Compound & System & Theory & Remark & Energy of the initial state relative to the neutral site alone and NH3 in the gas [eV] & Energy of the final state relative to the neutral site alone and NH3 in the gas [eV] \\
\hline
V_O near the interfaces of SiO₂ on the two polar faces of 4H-SiC & 3.5 Å into the amorphous SiO2 from interface 1, the Si face, (0001), of 4H-SiC against SiO2, total charge 0, reaction: Si-Si + NH3 → Si-NH2 + H-Si & HISS & one path at one site in one model; the bonds that change differ from those named; not checked against measurements & -0.49 & -1.08 \\